{"formula": "Zr2Ti3Si4", "sg": "P21/c", "case": "(010) surface, 10.2 Å film", "xc": "HSE06", "remark": "doubtful: it includes the strain energy of another functional's geometry", "surface energy [J/m²]": 2.6}
{"formula": "MgGa2", "sg": "I4/mmm", "case": "(110) surface, 10.7 Å film", "xc": "GAM", "surface energy [J/m²]": 0.7}
{"formula": "TiTaMo3(0 1 0) surface", "sg": "Fmm2, No. 42", "case": "slab thickness = 9.1 Å", "xc": "r2SCAN", "surface energy [J/m²]": 2.6}
{"formula": "ordered ScTa0.5Nb0.5Ge(0 0 1) surface", "sg": "P-4m2, No. 115", "case": "slab thickness = 22.1 Å", "xc": "r²SCAN+SOC", "remark": "doubtful: it includes the strain energy of another functional's geometry", "surface energy [J/m²]": 1.1}
{"formula": "Au6CuIn2(0 0 1) surface", "sg": "P42/mnm, No. 136", "case": "slab thickness = 8.0 Å", "xc": "HSE06", "remark": "doubtful: it includes the strain energy of another functional's geometry", "surface energy [J/m²]": 1.0}
{"formula": "La4PdNi(1 0 1) surface", "sg": "P4/mcc, No. 124", "case": "slab thickness = 9.5 Å", "xc": "MACE-MPA-0 (machine-learned potential)", "surface energy [J/m²]": 0.6}
{"formula": "Ba2Al", "sg": "C2/m", "case": "(010) surface, 9.1 Å film", "xc": "vdW-DF2", "remark": "doubtful: it includes the strain energy of another functional's geometry", "surface energy [J/m²]": 0.3}
{"formula": "InSb-IV", "sg": "Cmcm", "case": "(110) surface, 8.7 Å film", "xc": "MS1", "remark": "doubtful: it includes the strain energy of another functional's geometry", "surface energy [J/m²]": 0.5}
{"formula": "AuSn2(0 0 1) surface", "sg": "C2/c, No. 15", "case": "slab thickness = 6.4 Å", "xc": "r2SCAN", "surface energy [J/m²]": 0.6}
{"formula": "TaPdZn2", "sg": "P4/mmm", "case": "(110) surface, 6.1 Å film", "xc": "HSE12", "remark": "doubtful: it includes the strain energy of another functional's geometry", "surface energy [J/m²]": 1.9}
{"formula": "Zr2Ni4InGa", "sg": "P-3m1", "case": "(10-10) surface, 10.8 Å film", "xc": "HSE06", "remark": "doubtful: it includes the strain energy of another functional's geometry", "surface energy [J/m²]": 2.2}
{"formula": "InAlO3(1 0 0) surface", "sg": "Pnma, No. 62", "case": "slab thickness = 10.5 Å", "xc": "HISS+SOC", "remark": "doubtful: it includes the strain energy of another functional's geometry", "surface energy [J/m²]": 1.6}